Computed values

r2SCAN on HSE06 geometries predicts that an Ag_Hf center in HfZrO₄ (hafnium zirconate) in Pc (polar orthorhombic phase, Hf and Zr in alternate (001) planes, charge +1, spin 1, about C1 symmetry, nucleus: O with 1 Ag at 2.06 Å, 1 Hf at 2.20 Å and 2 Zr at 2.20 to 2.34 Å, 2.52 Å from the atom with the most spin) (remark: a lower, rearranged state exists) has a CQ(¹⁷O) of -5.19 MHz and a spin-up minus spin-down electron count in the atom's Voronoi cell of 0.088 electrons.
r2SCAN on HSE06 geometries gives the Ti_Hf–Sn_Hf pair in monoclinic hafnium dioxide (charge -1, spin 1/2, about C1 symmetry, nucleus: O with 3 Hf at 2.11 to 2.22 Å and 1 Ti at 2.19 Å, 2.19 Å from the atom with the most spin) (remark: the sign means little, as η is near 1) a CQ(¹⁷O) of 0.66 MHz.
r2SCAN on HSE06 geometries gives the Ta_Zr–Mg_Zr pair in monoclinic zirconium oxide (charge 0, spin 1/2, about C1 symmetry, nucleus: O with 1 Mg at 2.18 Å and 2 Zr at 2.20 to 2.26 Å, with the most spin) (remark: this charge is never the stable one) a CQ(¹⁷O) of -13.7 MHz and a spin-up minus spin-down electron count in the atom's Voronoi cell of 0.797 electrons.
r2SCAN on HSE06 geometries gives a Ta_Al center in α-aluminium oxide in R-3c (charge 0, spin 1, about C3 symmetry, nucleus: O with 3 Al at 1.84 to 2.01 Å and 1 Ta at 2.11 Å, 2.11 Å from the atom with the most spin, mean of 3 alike) a CQ(¹⁷O) of 2.51 MHz and a spin-up minus spin-down electron count in the atom's Voronoi cell of 0.055 electrons.
PBEsol on HSE06 geometries gives F on O's site next to F on O's site in ZrSiO4 in I41/amd (charge +1, spin 1/2, about C2 symmetry, nucleus: O with 1 Si at 1.61 Å and 2 Zr at 2.14 to 2.20 Å, 2.14 Å from the atom with the most spin, mean of 2 alike) (remark: this charge is never the stable one; the sign means little, as η is near 1) a CQ(¹⁷O) of -2.58 MHz.
r2SCAN on HSE06 geometries predicts that Mn on Ga's site in β-Ga2O3 in C2/m (charge -1, spin 5/2, on the Ga site with 6 O at a mean 2.00 Å, about Cs symmetry, nucleus: O with 2 Ga at 1.80 Å and 1 Mn at 2.06 Å, 2.06 Å from the atom with the most spin) has a CQ(¹⁷O) of 5.64 MHz and a spin-up minus spin-down electron count in the atom's Voronoi cell of 0.061 electrons.
DD-PBE0 on HSE06 geometries gives a Hg_Si center in low quartz (silicon dioxide) (charge -1, spin 1/2, about C2 symmetry, nucleus: O with 1 Si at 1.58 Å and 1 Hg at 2.20 Å, 2.2 Å from the atom with the most spin, mean of 2 alike) (remark: the sign means little, as η is near 1) a CQ(¹⁷O) of -5.53 MHz.
r2SCAN on HSE06 geometries predicts that Pt on Ti's site in rutile TiO2 in P42/mnm (charge +2, spin 1, about C1 symmetry, nucleus: O with 3 Ti at 1.96 to 1.97 Å, 2.76 Å from the atom with the most spin, mean of 3 alike) has a CQ(¹⁷O) of 1.42 MHz and a spin-up minus spin-down electron count in the atom's Voronoi cell of 0.028 electrons.